First-principles data

[RPA+ on r²SCAN's orbitals] Al2O3, F migration by the interstitial mechanism, corundum, charge +1 (remark: At the highest saddle the closed shell isn't the lowest electronic state; this method missed its lab check): activation energy for migration in the (0 0 1) plane = 2.28 eV
[r2SCAN] TiO2 [I41/amd], La migration by the interstitial mechanism, anatase, charge +3: (0 0 1) in-plane migration barrier = 1.38 eV, Em (3D, upper bound) = 1.71 eV
[r2SCAN] GaSb, K_i migration, zinc-blende, +1 charge state: migration energy for three-dimensional diffusion = 1.47 eV
[RPA+ on r²SCAN's orbitals] ZnO, Zr_i migration, wurtzite, +4 charge state (remark: In r2SCAN another form that isn't compact lies up to 0.4 eV below the one that the barrier counts from; this method missed its lab check): activation energy for migration in the (0 0 1) plane = 1.45 eV